Within r2SCANh, Ti2IrO6 [P42/mnm] is found to have a maximum local magnetic moment of 0.47 Bohr magnetons, a saturation magnetisation μ_0M_s of 0.00 T and a magnetic energy difference ΔE = E_other − EFM (lowest-energy other order) of -11 meV per magnetic atom. Within r2SCAN+rVV10, B₃HgSc₂ [#164] is found to have a magnetic moment of 0.0 μB per atom. A (100)-oriented surface of B₄TaW₃ [#8] was studied in r²SCAN, where its surface energy σ equals 2.8 J m⁻². Within r2SCAN, against HSE06's band edges, a P_S center in AlAsBeS₄Zn₃ [#5] is found to have a classical capture barrier of 4.14 eV and an E_peak of the acceptor emission of 2.17 eV. Within r2SCAN+U, VP2O7 [P-1] is found to have a theoretical lowest direct bandgap of 1.31 eV. Within HSE06+D3, BiMg₂RbTe [#62] is found to have a theoretical bandgap energy of 1.5 eV. Within r2SCAN+U+rVV10, VMoO5 [P4/n] is found to have a ΔEf of -2.1 eV atom⁻¹. Within r2SCAN with the RPA's correction, a neutral O vacancy in cubic BaSnO3 [Pm-3m] is found to have a formation energy of a neutral O vacancy including the random phase approximation correction of 4.73 eV. Within r²SCAN, BiNZr₂ [#194] is found to have a compression modulus of 139 GPa. Within r²SCAN, the (013) surface of NbCoSi [Pnma] (no spin) is found to have a surface energy σ of 2.8 J m⁻². Within r2SCAN+rVV10, BaSrSn2Se4 [P2] is found to have a ΔEf of -1.4 eV atom⁻¹. Within r2SCAN+D4, KLa₃NiPtTe₃ [#164] is found to have a ΔEf of -1.4 eV atom⁻¹. As₄PdTe₈Zr₈ [#166] was studied in r²SCAN, where its ΔEf equals -1.1 eV atom⁻¹. β-tin Ge [I41/amd] was studied in r²SCAN, where its ΔEf equals 0.4 eV atom⁻¹. Within r2SCAN+U, La₈Mo₇O₂₄ [#2] is found to have a density ρ of 6.76 g/cc and an energy relative to competing phases of 33 meV atom⁻¹. Within r2SCAN+rVV10, Na3LiBi4Se8 [R-3m] is found to have a ΔEf of -0.8 eV atom⁻¹. The (112) surface of TaPd12Al3 [P4/mmm] was studied in r²SCAN, where its surface energy σ equals 1.8 J m⁻². Within r²SCAN, RuPdGa2 [Pmma] is found to have a ΔEf of -0.5 eV atom⁻¹. A (100)-oriented surface of Cu₂O₄Po [#88] was studied in r2SCAN+U+rVV10, where its surface energy σ equals 1.5 J m⁻². Within r²SCAN, TiNbReHg [P4/nmm] is found to have a magnetic moment of 0.0 μB per atom. C₃Ta₂Ti [#164] was studied in r²SCAN, where its volume equals 11 Å³/atom. Within r2SCAN+U, Pb3CdRu4O14 [R-3m] is found to have a compression modulus of 170 GPa. A (010)-oriented surface of Bi₄KPtRh₃Sr [#2] was studied in RPBE (remark: on (010), nearest to Rh), where its Ea(H₂(g) dissociative adsorption, RPBE) equals 0.24 eV. Cs₃Hf₄N₈O₈Sc₈ [#166] was studied in r2SCAN+rVV10, where its magnetic moment equals 0.0 μB per atom.